Computed values

crystal & symmetry & case & theory & result \\
\hline
Ga₄InPAs₄ & R3m, #160 & at 1 GPa & HSE & computed band gap 0.99 eV \\
ZnCuY₂As₂O₂ & P-4m2, #115 & +2.4% isotropic strain within the (110) plane & GGA-PBEsol & volume 16.8 Å³ per atom \\
Fr2Cs3NaH6 & Cm & - & r²SCAN & density 4.080 g/cm³; mean distance to the nearest neighbour 2.917 Å; lattice constant a 22.52 Å; lattice constant b 4.418 Å; lattice constant c 7.556 Å; β of the conventional cell 108.9 ° \\
WIn₆O₁₂ & R-3, #148 & -3.6% uniaxial deformation along [0001], cell otherwise fixed & r²SCAN & static dielectric constant 32.6 \\
CdZnRuTi₃ & I4/mmm, #139 & - & HSE & bulk modulus 140 GPa \\
PdInAu & F-43m, #216 & - & rSCAN & density of states within about 0.4 eV of the Fermi level 0.430 states/eV per atom \\
Rb₂CsAs & Fm-3m, #225 & - & HSE & volume 39.9 Å³ per atom \\
WMoTiC3 & P-6 & - & HSE & formation energy -0.10 eV per atom \\